First-principles data

crystal, space group, case, method, remark, result
Ge2Ga2Te5, P-3m1, +3% biaxial strain in the (0001) plane, r2SCAN+rVV10, doubtful, "near-Fermi-level density of states (DOS, window half-width ≈ 0.2 eV) 0.323 states/eV per atom; strain energy 13.52 meV/atom"
ZrNiGe2, Pmn2_1, ε_biax = -1% in the (010) plane, DFT (PBEsol), -, "near-Fermi-level density of states (DOS, window half-width ≈ 0.2 eV) 0.382 states/eV per atom; strain energy 2.247 meV/atom; average of the two in-plane principal stresses (tension taken as positive) -2.160 GPa"